Computed values

DFT-r2SCAN gives ML SnSe (structure type: SnS) (at -2% strain along the armchair axis with the other axis held, uniform polarization reversal at fixed lattice) (remark: not checked against measurements) a switching barrier of 80.20 meV per 4-atom cell. DFT-r2SCAN predicts that ML GeSe (structure type: SnS) (at +2% strain along the zigzag axis with the other axis held, uniform polarization reversal at fixed lattice) (remark: not checked against measurements) has a switching barrier of 477.10 meV per 4-atom cell.